{"compound": "pristine W(110)", "system": "surface W atom (bonded to 10 W, and to N of the adsorbate; 0.1 Å above the adsorbate-free surface's top heavy atom; one of 3 alike) beside intact adsorbed benzotriazole, coverage = 0.88/nm2", "method": "r²SCAN on r²SCAN+rVV10 geometries", "Bader charge of W (ground state) [e]": 0.25, "Bader charge of W (with the core hole, counting its charge) [e]": -0.32, "range of the initial-state W 4f7/2 shifts over the like atoms (highest less lowest) [eV]": 0.08}
{"compound": "interstitial W in amorphous Si3N4", "system": "defect charge 0, ensemble average over cells", "method": "DFT (r2SCAN)", "remark": "a learned potential made the glass; a saddle is unconfirmed", "Bader charge of W (at the transition state of migration) [e]": 1.16, "net spin moment (at the transition state of migration) [μB]": 1, "distance from W to its nearest atom (at the transition state of migration) [Å]": 2.06, "strain energy of the glass (at the transition state of migration) [eV]": 8.65}
{"compound": "pristine Co(0001)", "system": "W atom (in F5W; bonded to 5 F, and to Co of the surface) of the adsorbed product of the step WF6 → WF5* + F*, coverage = 1.19/nm2", "method": "r²SCAN on r²SCAN+rVV10 geometries", "remark": "the product may have lower forms", "Bader charge of W (ground state) [e]": 2.37, "Bader charge of W (with the core hole, counting its charge) [e]": 1.97, "local spin moment of W (ground state) [μB]": -0.36, "local spin moment of W (with the core hole) [μB]": 0.63, "adsorbate's gain of Bader electrons with the core hole (which overstates the charge transfer)": 1.24}
{"compound": "Ir(111) slab with a p(2×2) array of O adatoms in threefold fcc positions (¼ monolayer)", "system": "W atom (bonded to O and 4 Cl, and to O of the surface) of intact adsorbed WOCl4, coverage = 0.98/nm2", "method": "r²SCAN on r²SCAN+rVV10 geometries", "remark": "partly dissociated, with a bond stretched by over 18%; at best metastable, as a reacted form is lower; a bond of the surface opens", "Bader charge of W (ground state) [e]": 2.63, "Bader charge of W (with the core hole, counting its charge) [e]": 2.30, "adsorbate's gain of Bader electrons with the core hole (which overstates the charge transfer)": 0.98}
{"compound": "one excess W atom in organosilicate low-k dielectric (SiCOH) with 1/4 of bridges as CH2", "system": "defect charge 0, ensemble average over cells", "method": "DFT (r2SCAN)", "remark": "the glass is a bond-switching model; an electronic state is unsure; a saddle is unconfirmed", "Bader charge of W (at the transition state of migration) [e]": 1.26, "net spin moment (at the transition state of migration) [μB]": 2, "distance from W to its nearest atom (at the transition state of migration) [Å]": 1.82, "strain energy of the glass (at the transition state of migration) [eV]": 8.39}
{"compound": "interstitial W atom in fluorinated silicate glass (SiOF) containing 7% F", "system": "defect charge 0, ensemble average over cells", "method": "DFT (r2SCAN)", "remark": "the glass is a bond-switching model", "Bader charge of W (at the start of migration) [e]": 1.18, "net spin moment (at the start of migration) [μB]": 2, "distance from W to its nearest atom (at the start of migration) [Å]": 1.88, "strain energy of the glass (at the start of migration) [eV]": 10.09}
{"compound": "clean (-111) face of HfO2 in the monoclinic phase", "system": "W atom (in F4W; bonded to 4 F, and to 2 O of the surface) of the adsorbed product of the step WF5* → WF4* + F* (earlier: WF6 dissociates at its bond to F), coverage = 0.76/nm2", "method": "r²SCAN on r²SCAN+rVV10 geometries", "remark": "the product may have lower forms; less sure, as electrons probably drifted into a level that the hole pulls down", "Bader charge of W (with the core hole, counting its charge) [e]": 3.00, "adsorbate's gain of Bader electrons with the core hole (which overstates the charge transfer)": 0.77}
{"compound": "TiSi2", "space_group": "Cmcm", "system": "W migration by the interstitial mechanism, axes a < c < b", "method": "DFT (r2SCAN)", "Bader charge of W (in the lowest state) [e]": -1.18, "magnetic moment of W (in the lowest state) [μB]": 0, "relaxation volume (in the lowest state) [Å³]": 34.4, "shortest W-Si distance (in the lowest state) [Å]": 2.28, "shortest W-Ti distance (in the lowest state) [Å]": 2.66}
{"compound": "Rh1 Si1", "space_group": "Pnma", "system": "vacancy-assisted W migration, at a Rh lattice site with a paired Rh vacancy, cell axes ordered b < a < c", "method": "DFT (r2SCAN)", "Bader charge of W (at the transition state) [e]": 0.37, "magnetic moment of W (at the transition state) [μB]": 0.23, "relaxation volume (at the transition state) [Å³]": 3.0, "shortest W-Si distance (at the transition state) [Å]": 2.47, "shortest W-Rh distance (at the transition state) [Å]": 2.81}